{"formula": "Sc3CoIn2", "sg": "P4/mmm", "case": "-1.2% biaxial strain in the (110) plane", "xc": "LDA", "largest spin moment on one atom [μB]": 0.002}
{"formula": "cubic BaSrMnWO6", "sg": "F-43m", "xc": "HSE12s", "largest spin moment on one atom [μB]": 4.448}
{"formula": "rhombohedral CsOsF6", "sg": "R-3m", "xc": "mBJ", "largest spin moment on one atom [μB]": 2.596}
{"formula": "rhombohedral TaIrCoAl", "sg": "R3m", "xc": "MS1", "largest spin moment on one atom [μB]": 1.650}
{"formula": "rhombohedral RuAg4", "sg": "R-3m", "case": "with the lattice vectors of RuPt4", "xc": "r2SCAN", "remark": "doubtful", "largest spin moment on one atom [μB]": 1.252}
{"formula": "LiFeF6", "sg": "R-3", "case": "+3.6% shear strain between [0001] and [11-20]", "xc": "PBEsol0", "largest spin moment on one atom [μB]": 2.550, "energy relative to the unstrained cell [meV/atom]": 0.888, "shear stress [GPa]": 0.667}
{"formula": "tetragonal CaNi2Sn2O7", "sg": "I4/mmm", "xc": "r2SCAN", "remark": "not the ground state", "largest spin moment on one atom [μB]": 1.688}
{"formula": "CuBi2CrO6", "sg": "C2/m", "xc": "HISS", "largest spin moment on one atom [μB]": 1.805}